DFT results

| Formula | Symmetry | Case | Functional | Remark | Result |
|---|---|---|---|---|---|
| PbSiCSn | P3m1 | - | DFT-LDA | - | formation energy 0.38 eV per atom |
| Cr4PtNi3Zn4 | Amm2 | - | GGA-PBE | - | volume 13.9 Å³ per atom |
| AgAl | Pmmn | +1.2% biaxial strain in the (010) plane | GGA-PBE | - | lattice constant a 3.136 Å; lattice constant b 3.869 Å; lattice constant c 5.596 Å; density 6.595 g/cm³; mean distance to the nearest neighbour 2.742 Å; shortest distance from Ag to its first shell of neighbours 2.742 Å |
| Co3Cu4 | R-3m | - | GGA-PBEsol | - | lattice constant a 2.467 Å; lattice constant c 43.53 Å; density 9.355 g/cm³; mean distance to the nearest neighbour 2.467 Å; shortest distance from Co to its first shell of neighbours 2.467 Å; longest distance from Co to its first shell of neighbours 2.513 Å |
| Ge3N2O3 | Cmc21 | - | GGA-PBEsol | - | mean electron effective mass 0.21 electron masses |
| LiPd2Cd | Fm-3m | - | r²SCAN | - | volume 15.5 Å³ per atom |
| ordered Si2.5Ge0.5C2 | R3m | - | optB88-vdW | doubtful | density of states within about 0.2 eV of the Fermi level 0.125 states/eV per atom |
| ordered Sn1.5Ge0.5C | P3m1 | - | r²SCAN | - | density 6.314 g/cm³; mean distance to the nearest neighbour 2.266 Å; lattice constant a 3.793 Å; lattice constant c 9.558 Å; mean distance from the Sn site to its first shell of neighbours 2.265 Å |
| PtCo3SiS2 | R-3m | at 20 GPa | GGA-PBE | - | density of states within about 0.2 eV of the Fermi level 0.822 states/eV per atom; spin polarisation near the Fermi level 12.04 %; largest spin moment on one atom 0.497 μB |
| Ta2NbWC4 | R3m | +3% shear strain between [1-100] and [11-20] | r²SCAN | - | density of states within about 0.2 eV of the Fermi level 0.332 states/eV per atom |
| TaMoS2Se2 | - | two-dimensional crystal | r²SCAN | - | work function 5.73 eV |
| HfGe2SiO8 | Pmmm | - | r²SCAN | - | calculated smallest direct gap 2.232 eV |